Simulation summary

At the LAK on r²SCAN geometries level, a Ga atom (bonded to 5 O at 1.86 to 2.09 Å) in amorphous In-Ga-Zn oxide (In:Ga:Zn = 1:4:1) (defect-free, quenched sample 6) (remark: such values missed their lab check; a learned potential made the glass) shows a C_Q (e²qQ/h) of ⁷¹Ga of 20.2 MHz.
At the HSE06 on r²SCAN geometries level, a Ga atom (bonded to 4 O; 3.47 Å from the defect) at an O vacancy (charge 0; the missing O was bonded to 2 In and 1 Ga; nearest metals In at 1.3 Å, In at 1.8 Å, Ga at 2.9 Å, Zn at 3.3 Å and Zn at 3.5 Å) in In-Ga-Zn oxide (amorphous, 1:3:2 metal atomic ratio) (remark: such values missed their lab check; a learned potential made the glass) shows a C_Q (e²qQ/h) of ⁷¹Ga of 10.0 MHz.
According to HSE06 on r²SCAN geometries, a Ga atom (with a share of the trapped electrons; neighbours O at 1.82, 1.88 and 1.90 Å; nearest metal In at 2.58 Å; 1.65 Å from the defect) at an O vacancy with one H 3.6 Å away (charge -1; as H on metal; the missing O was bonded to 1 In and 2 Ga; the metals nearest to the vacant site are In at 1.5 Å, Ga at 1.7 Å, In at 2.5 Å, Ga at 3.0 Å and Ga at 3.3 Å) in amorphous In-Ga-O with In:Ga = 1:2 (remark: such values missed their lab check; a learned potential made the glass; metals trap two of the electrons, and in HSE06 such forms are almost never as stable as charge +1) has a C_Q (e²qQ/h) of ⁷¹Ga of -22.5 MHz and an EFG asymmetry parameter η of 0.30.
At the LAK on r²SCAN geometries level, a Ga atom (bonded to 4 O at 1.81 to 1.87 Å) (the 2nd highest in coupling of 3 such) in amorphous Ga-Zn-O with Ga:Zn = 1:1 (no defects, quench #8) (remark: such values missed their lab check; a learned potential made the glass) shows a C_Q (e²qQ/h) of ⁷¹Ga of 10.2 MHz.
At the LAK on r²SCAN geometries level, a Ga atom (bonded to 5 O; 3.67 Å from the defect) at an O vacancy holding two H (charge +2; as one H on metal and a hydroxyl; the missing O was bonded to 3 Ga; nearest metals Ga at 1.9 Å, Ga at 2.3 Å, Ga at 2.5 Å, Ga at 2.7 Å and Ga at 2.9 Å) in Ga2O3 with an amorphous structure (remark: such values missed their lab check; a learned potential made the glass) shows a C_Q (e²qQ/h) of ⁷¹Ga of 25.2 MHz.
At the LAK on r²SCAN geometries level, a Ga atom (bonded to 5 O at 1.84 to 2.05 Å) in amorphous Ga-Zn-O with Ga:Zn = 2:1 (no defects, quench #5) (remark: such values missed their lab check; a learned potential made the glass) shows a C_Q (e²qQ/h) of ⁷¹Ga of -20.9 MHz.
According to r²SCAN with semicore states, a Ga atom (bonded to 4 O at 1.82 to 1.88 Å) in amorphous Ga-Zn-O with Ga:Zn = 5:1 (no defects, quench #8) (remark: such values missed their lab check; a learned potential made the glass) has a C_Q (e²qQ/h) of ⁷¹Ga of 13.9 MHz.
According to r²SCAN with semicore states, a Ga atom (bonded to 4 O at 1.79 to 1.94 Å) in amorphous In-Ga-O with In:Ga = 1:1 (no defects, quench #6) (remark: such values missed their lab check; a learned potential made the glass) has a C_Q (e²qQ/h) of ⁷¹Ga of -29.9 MHz.
According to DFT (r2SCAN), a Ga atom (with a share of the trapped electrons; neighbours O at 1.89, 1.92 and 2.00 Å; nearest metal Zn at 2.60 Å; 1.37 Å from the defect) at an O vacancy holding one H (charge -1; as H on metal; the missing O was bonded to 2 Ga and 1 Zn; nearest metals Ga at 1.4 Å, Zn at 1.9 Å, Ga at 2.3 Å, Ga at 3.0 Å and Zn at 3.4 Å) in InGaZnO4 with an amorphous structure (remark: such values missed their lab check; a learned potential made the glass; it may ionize in a larger cell; metals trap two of the electrons, and in HSE06 such forms are almost never as stable as charge +1) has a C_Q (e²qQ/h) of ⁷¹Ga of -18.4 MHz and an EFG asymmetry parameter η of 0.39.
At the HSE06 on r²SCAN geometries level, a Ga atom (bonded to 5 O; 3.57 Å from the defect) at interstitial H (charge +1; as a hydroxyl; nearest metals Ga at 2.5 Å, In at 2.6 Å, Ga at 2.6 Å, Ga at 2.7 Å and In at 2.8 Å) in amorphous In-Ga-O with In:Ga = 1:5 (remark: such values missed their lab check; a learned potential made the glass) shows a C_Q (e²qQ/h) of ⁷¹Ga of 14.7 MHz.
According to LAK on r²SCAN geometries, a Ga atom (bonded to 5 O; 3.07 Å from the defect) at an O vacancy holding two H (charge +2; as one H on metal and a hydroxyl; the missing O was bonded to 4 Zn; nearest metals Zn at 1.8 Å, Zn at 1.9 Å, Zn at 2.1 Å, Zn at 2.4 Å and Zn at 3.4 Å) in amorphous Ga-Zn-O with Ga:Zn = 1:2 (remark: such values missed their lab check; a learned potential made the glass; the sign means little, as η is near 1) has a C_Q (e²qQ/h) of ⁷¹Ga of 21.2 MHz.
According to HSE06 on r²SCAN geometries, a Ga atom (bonded to 5 O; 3.73 Å from the defect) at interstitial H (charge +1; as a hydroxyl; nearest metals Ga at 2.3 Å, Ga at 2.5 Å, Ga at 2.5 Å, Ga at 2.9 Å and Zn at 3.0 Å) in In-Ga-Zn oxide (amorphous, 2:3:1 metal atomic ratio) (remark: such values missed their lab check; a learned potential made the glass; includes a lasting rearrangement of the glass) has a C_Q (e²qQ/h) of ⁷¹Ga of 14.8 MHz.
At the HSE06 on r²SCAN geometries level, a Ga atom (bonded to 4 O; 3.96 Å from the defect) at an O vacancy holding one H (charge +1; as H on metal; the missing O was bonded to 1 In, 1 Ga and 2 Zn; nearest metals In at 2.0 Å, Zn at 2.1 Å, Zn at 2.3 Å, Ga at 2.5 Å and In at 3.6 Å) in In-Ga-Zn oxide (amorphous, 3:2:1 metal atomic ratio) (remark: such values missed their lab check; a learned potential made the glass; includes a lasting rearrangement of the glass) shows a C_Q (e²qQ/h) of ⁷¹Ga of -16.2 MHz.